Calculated properties

PET-OMat-S (machine-learned potential) run on hexagonal Ru2CoNi (11-20) (P-6m2), 6.5-Å-thick slab finished: surface formation energy = 2.64 J m-2
optB86b-vdW run on VNi (P4/mmm), (110) surface, 10.6 Å film (remark: doubtful: it includes the strain energy of another functional's geometry) finished: surface formation energy = 2.97 J m-2
DFT (PBEsol) run on orthorhombic TiNb5 (100) (Cmmm), 4.6-Å-thick slab finished: surface formation energy = 2.24 J m-2
GAM run on rhombohedral KPF6 (11-20) (R-3), 3.7-Å-thick slab (remark: doubtful: it includes the strain energy of another functional's geometry) finished: surface formation energy = 0.09 J m-2
HISS run on RbCdInCl6 (P312), (11-20) surface, 13.3 Å film (remark: doubtful: it includes the strain energy of another functional's geometry) finished: surface formation energy = 0.16 J m-2
DFT (PBEsol) run on tetragonal BaMgAu (100) (P4/nmm), 13.4-Å-thick slab finished: surface formation energy = 0.65 J m-2
r²SCAN+rVV10 run on trigonal Fe2Ni7 (0001) (P-31m), 18.1-Å-thick slab (remark: doubtful: it includes the strain energy of another functional's geometry) finished: surface formation energy = 2.33 J m-2
PET-MAD-S 1.6 (machine-learned potential) run on Ta4Mo (R-3m), (0001) surface, 9.4 Å film finished: surface formation energy = 3.54 J m-2